First-principles data

Calculations on substitutional B on the Ta site in amorphous Ta75Si25 (mean across local environments, one per site) with PBEsol on r²SCAN geometries (remark: not checked against measurements; a learned potential made the glass; sites were chosen for an easy hop of the host's atom) yield an energy barrier for hopping into an adjacent Ta vacancy of 0.97 eV.